tetragonal KNa2CuO2 in I4/mmm, No. 139 was studied in r2SCAN+rVV10, where its magnetic moment equals 0.00 μB/atom.

Within r2SCAN+rVV10, zinc blende gallium(III) antimonide is found to have a magnetic moment of 0.00 μB/atom.

orthorhombic PbInI3 in Cmcm, No. 63 was studied in HSE06, where its magnetic moment equals 0.00 μB/atom.

Within r2SCAN, tetragonal K3Zn2F7 in I4/mmm, No. 139 is found to have a magnetic moment of 0.00 μB/atom.

trigonal ScGeSbO6 in P321, No. 150 was studied in r2SCAN, where its magnetic moment equals 0.00 μB/atom.

rhombohedral Tl2BrF in R-3m, No. 166 was studied in r2SCAN+rVV10, where its magnetic moment equals 0.00 μB/atom.

Within r2SCAN+rVV10, spinel tritin tetranitride is found to have a magnetic moment of 0.00 μB/atom.

hexagonal ScNbN2 in P63/mmc, No. 194 was studied in PBE, where its magnetic moment equals 0.00 μB/atom.